DFT results

Ge2Ni6Si (space group P-62m, no. 189); DFT-r2SCAN; color coordinate L* 80; a* value 0.00; b* (CIELAB color) 6; colour coordinate C* (CIELAB) 6
ordered Hf0.75Ti0.25 (space group Imm2, no. 44); DFT-r2SCAN; color coordinate L* 82; a* value -3; b* (CIELAB color) 4; colour coordinate C* (CIELAB) 5